First-principles data

A-La₂O₃, iron substituting for lanthanum, net spin 6 μB at charge +3 and 7 μB at charge +2, in a metastable form at charge +3 | r²SCAN (remark: the same atoms are lower as another defect; may be a broken-symmetry spin state; the spin is unsure; a lower electronic state was found; from an extrapolated curve; such barriers missed their lab check, and real ones can be far lower) | Eb (Marcus), electron capture, q = +3 1.96 eV
sapphire (Al₂O₃), carbon substituting for aluminum paired with an oxygen vacancy defect, net spin 0 μB at charge +3 and 1 μB at charge +2, in a metastable form at charge +2 | HSE06 (remark: it has rearranged away from the named sites; one charge is never the lowest (negative U); an unsure charge correction; such barriers missed their lab check, and real ones can be far lower) | Eb (Marcus), electron capture, q = +3 0.79 eV | classical hole capture barrier at charge +2 from the configuration coordinate diagram 0.80 eV | Marcus barrier for hole capture in charge state +2 0.77 eV